Simulation summary

[PBEsol] Al3CoTa2 in P6_3/mmc, hexagonal: volume = 14.4 Å³/atom
[PBEsol] F3Y in P-3c1, trigonal, neutral missing F atom (next to 6 F and 3 Y), 24-atom simulation cell: net spin moment of the cell = 1 μB, largest spin moment on one atom = 0.074 μB
[HSE06] SeSr6Te5 in C2/m, monoclinic, (010) surface, film thickness 6.9 Å: calculated smallest direct gap = 1.719 eV
[r2SCAN] Ag2RaSe4Si in I222, orthorhombic, (100) surface, film thickness 10.3 Å (remark: doubtful: the cells may differ in a second way, such as a distortion that only some of them made, so their differences needn't come from the stated change): ionization energy = 4.92 eV
[PBEsol] HgIn4Se3 in Pmn2_1, orthorhombic, (110) surface, film thickness 12.0 Å: surface energy = 0.36 J/m2
[GAM] Ca3Ge2In3Pd in P-62m, hexagonal, (10-10) surface, film thickness 12.6 Å: calculated band gap = 0.00 eV
[HSE06] BaCu3O4 in Cmmm, orthorhombic, Sb substituting for Cu (site 2 of 2), 1 in every 12 substituted (remark: doubtful): net spin moment of the cell = 3.998 μB, largest spin moment on one atom = 0.658 μB
[PBEsol] GdVO4 in I41/a, (001) surface, 5.6 Å film: mean distance to the nearest neighbour = 1.803 Å, distance between the film's outermost nuclei = 4.574 Å, shortest distance between two atoms = 1.683 Å